Calculated properties

According to HISS, an As dangling bond (backed by one Al, one Ga and one In) with O in place of the As near the interface of Al2O3 on As-terminated In0.5Ga0.5As(001) (in In0.5Ga0.5As, 0.8 Å from the lower As-terminated In0.5Ga0.5As(001)/Al2O3 interface (no. 2)) (remark: one site in one model; the defect moves or rebonds away from this site; not checked against measurements) has a passivation reaction energy (negative if exothermic) exchanging atoms with O2 molecules and grey As (Fermi level at mid-gap of In0.5Ga0.5As) of -2.19 eV.